First-principles data

crystal  symmetry  method  m_e* [m_0]  measured
PdAuF6 (palladium gold fluoride)  #2  r2SCAN  3.80  -
C10H5FN2  #2  r²SCAN+rVV10  2.90  -
Pb2SnS3 (lead tin sulfide)  #44  r²SCAN+rVV10  0.16  -
pyrochlore Lu2V2O7  -  r²SCAN+U  0.60  -
NASICON-type AgZr2(PO4)3  -  r2SCAN  4.90  -
BaMnNpO5  C2/c  r²SCAN+U  2.30  -
C18H10N4  #15  r²SCAN+rVV10  2.90  -
Rb2(N3)I  #127  r²SCAN+rVV10  0.76  -
Cs2KInI4 (cesium potassium indium iodide)  #10  r²SCAN+rVV10  0.61  -
BaZnS2 (barium zinc sulfide)  #62  r²SCAN+rVV10  0.52  -
Sc2Br2Cl  #12  r²SCAN+rVV10  2.70  -
AgVP2S6  #13  r²SCAN+rVV10  5.20  -
RhGeF6  #2  r2SCAN  4.50  -
Cs2ThF6 (cesium thorium fluoride)  #71  r2SCAN  2.40  -
C23H32O6  #1  r²SCAN+rVV10  7.30  -
Rb2PbBr6 (rubidium lead bromide)  #225  r²SCAN+rVV10  0.23  -
La2ZnTi2O8 (lanthanum zinc titanium oxide)  #115  r2SCAN  0.94  -
C5H5ClN2  #14  r²SCAN+rVV10  7.60  -
TlAg2PdF8 (thallium silver palladium fluoride)  #65  r2SCAN  1.20  -
Rb2Be(SO4)2·2H2O  #14  r2SCAN  0.56  -
NpCm2N4  #55  r2SCAN  0.86  -
perovskite LaTiO2N  #74  r2SCAN  0.93  -
NbS2I2  #2  r²SCAN+rVV10  1.30  -
CdO (cadmium oxide)  #140  r2SCAN  0.19  CdO (Fm-3m): electron mass = 0.2 m_e (300 K)
Sr3Hf2VO9 (strontium hafnium vanadium oxide)  #12  r²SCAN+U  1.30  -
Sr6La2Al5Ta3O24  #166  r2SCAN  1.50  -
Li4RaB2N4  #15  r2SCAN  0.53  -
CsEu(SO4)2  #147  r2SCAN  13.00  -
CrSbTe  P213  r2SCAN  1.30  -
K2HfSe3 (potassium hafnium selenide)  #63  r²SCAN+rVV10  0.59  -
Mg2C3  C2/m  r2SCAN  0.36  -
Nd(HSeO3)(SeO3)·2H2O  #19  r²SCAN+rVV10  4.00  -